Within HSE06, Ca$_2$La$_2$InSnGe$_4$ [P2/m] (remark: doubtful: it includes the strain energy of another functional's geometry) is found to have a ΔE$_{mix}$ vs. P4/m La$_4$InSnGe$_4$ and P4/m Ca$_4$InSnGe$_4$ of -17.07 meV per atom.